First-principles data

compound  space group  functional  result
In2Pd6Te  P-62m  r²SCAN  Pd 4d PDOS at EF (states/eV/Pd atom) 0.16; In 5s PDOS at EF (states/eV/In atom) 0.079; In 5p PDOS at EF (states/eV/In atom) 0.19; Te 5s PDOS at EF (states/eV/Te atom) 0.043; Te 5p PDOS at EF (states/eV/Te atom) 0.31
Pd7Cu2Ag3  Fmmm  r²SCAN  Pd 4d PDOS at EF (states/eV/Pd atom) 0.63; Cu 3d PDOS at EF (states/eV/Cu atom) 0.14; Ag 4d PDOS at EF (states/eV/Ag atom) 0.066
TlPd5As  P4/mmm  r²SCAN  Pd 4d PDOS at EF (states/eV/Pd atom) 0.11; Tl 6s PDOS at EF (states/eV/Tl atom) 0.041; Tl 6p PDOS at EF (states/eV/Tl atom) 0.15; As 4s PDOS at EF (states/eV/As atom) 0.027; As 4p PDOS at EF (states/eV/As atom) 0.21
Pt2Pd5  C2/m  r²SCAN  Pd 4d PDOS at EF (states/eV/Pd atom) 1.29; Pt 5d PDOS at EF (states/eV/Pt atom) 1.46